First-principles data

1. α-cristobalite SiO₂ (101) with silanol number αOH = 4.9 nm⁻² (single silanols), Co atom (in CoHS; bonded to S, and to 2 O of the surface) of the adsorbed product of the step O-Co(C5H5)* + H2S → O-Co(SH)* + CpH (earlier: CoCp2 binds at O-H and loses Cp as CpH), coverage = 0.61/nm2: r2SCAN ΔSCF on r2SCAN+rVV10 geometries (remark: not checked against measurements; the product may have lower forms; less sure, as electrons probably drifted into a level that the hole pulls down; about the mean of a spin-split line; functionals disagree widely; less sure for a transition metal in a compound) Co 2p3/2 binding energy shift with respect to Co bonded to 7 C in gas-phase CoCp(CO)2 0.63 eV, final-state (screening) part of the Co 2p3/2 shift (relative to Co bonded to 7 C in gaseous CoCp(CO)2) 0.24 eV